Q: What does HSE06 hybrid DFT give for interstitial O in the near-interface region of the Al<sub>2</sub>O<sub>3</sub>/Al<sub>0.25</sub>Ga<sub>0.75</sub>N(0001) system (5.9 Å into the Al0.25Ga0.75N from interface 1, the Ga face, (0001), of Al0.25Ga0.75N against Al2O3, bonded to 1 Al + 3 Ga at charge +2, bonded to 1 Al + 2 Ga at charge -2) (remark: one site in one model; this method missed its lab check)?
A: The isotropic 14N hyperfine splitting constant of the atom bearing the most spin density, in the -1 charge state is 33.0 MHz.